Computed values

When RbAg2PSe4 (I-42m) is calculated with r2SCAN+rVV10, the electron mass (in the ab plane) is 0.17 m_e and the electron mass (along c) is 0.25 m_e.
When InHfS2 (R-3m) is calculated with r²SCAN, the wavelength (dip in reflectance) is 520 nm and the reflectance (dip in reflectance) is 21 %.
When SrPtIn4 (Cmcm) is calculated with r²SCAN, the nearest neighbours (Pt–In) is 2.69 Å, the nearest neighbours (In–In) is 3.01 Å and the nearest neighbours (Sr–In) is 3.32 Å.
We ran r²SCAN on CaYbHg2Sn2 (P3m1) and found that its nearest neighbours (Hg–Sn) is 2.89 Å, its nearest neighbours (Yb–Hg) is 3.13 Å and its nearest neighbours (Ca–Hg) is 3.14 Å.